Calculated properties

BaZrO3(100) [Pm-3m]/Ag(100) [Fm-3m] junction / r2SCAN+rVV10 (remark: this method missed its lab check) / bulk-crystal DC dielectric constant of the film material in the thickness direction 50.1 / optical permittivity ε_opt of the film material (bulk crystal, along the film normal) 4.51
RuAl(100) [Pm-3m] contact to B4C(010) [Cm] / r2SCAN+rVV10 with HSE06 band edges (remark: this method failed a lab check: a barrier's change between two metals on one substrate) / ΦBn 2.36 eV / ΦBp 1.42 eV
Sc2O3(100) [Ia-3]/ScTaO4(010) [P2/c] junction / r2SCAN+rVV10 / interface separation energy 1.47 J/m^2 / minimum interfacial distance 2.03 Å / interface dipole Δ 0.04 eV
InSb/In0.75Al0.25Sb on InAs0.3125Sb0.6875(001) / HSE06+SOC / conduction band offset (second layer relative to the first layer) 0.279 eV / valence band offset (first layer relative to the second layer) 0.163 eV / theoretical Eg(first layer) 0.111 eV / theoretical Eg(second layer) 0.552 eV